r2SCAN+SOC predicts that Na substituting for Sr (next to 3 Au and 4 Cu) in Sr2AuCu (P21/m) (1 in 16) has a mean density of states in a window of roughly ±0.4 eV centred on EF of 0.498 states/eV per atom.

r2SCAN+rVV10 predicts that LaAuCuGa2 (Cmme) has a mean density of states in a window of roughly ±0.4 eV centred on EF of 0.502 states/eV per atom.

PBEsol predicts that GaAl3Co2Ir4Hf2Ti4 (Fmm2, No. 42) has a mean density of states in a window of roughly ±0.4 eV centred on EF of 0.749 states/eV per atom and a formation energy referenced to the P-4m2 phases of Ti2HfIr2CoAl2 and Ti2HfIr2CoGa2 of 2.009 meV/atom.

HSE12s predicts that zinc at the arsenic position (Zn_As) in Cu3AsS4 (P-43m, No. 215) (substituted fraction x = 1/8) has a mean density of states in a window of roughly ±0.4 eV centred on EF of 0.291 states/eV per atom.

r2SCAN+SOC predicts that Al3Ni2Pt (P4/mmm, No. 123) has a mean density of states in a window of roughly ±0.4 eV centred on EF of 0.392 states/eV per atom.

PBEsol predicts that zinc at the iron position (Zn_Fe) (site 2 of 2) in NiPt5Fe4 (P4/mmm, No. 123) (Zn doping level: 12.5%) has a mean density of states in a window of roughly ±0.4 eV centred on EF of 0.970 states/eV per atom, a spin polarisation of the electronic states near the Fermi level of -31.20 %, a total spin magnetic moment of the cell of 24.65 μ_B and a largest on-site spin moment of 3.077 μ_B.

HSE12 predicts that phosphorus at the nitrogen position (P_N) in ZnTi2N (P63/mmc, No. 194) (substituted fraction x = 1/8) has a mean density of states in a window of roughly ±0.4 eV centred on EF of 0.332 states/eV per atom.

r2SCAN gives Cr2La2CSi2 (I4/mmm, No. 139) a mean density of states in a window of roughly ±0.4 eV centred on EF of 0.740 states/eV per atom.